crystal & system & functional & remark & ¹⁷O quadrupole coupling C_Q (eQV_zz/h) [MHz] \\
\hline
amorphous InGaZnO4 (cooled at 270 K/ps) & O atom (bonded to 2 Ga and 2 Zn; 2.46 Å from the defect) at interstitial H (charge -1; as H on metal; nearest metals Zn at 1.7 Å, In at 1.9 Å, Zn at 2.6 Å, Ga at 2.8 Å and Ga at 3.0 Å) & LAK on r2SCAN geometries & such values missed their lab check; a learned potential made the glass; usually not the lowest form at this charge & 3.59 \\